Computed values

At the PET-OMAD-S (machine-learned potential) level, Ba2ZrPbO6 (I4/m) (remark: without LO-TO splitting) shows a top zone-centre optical mode of 700 cm^-1.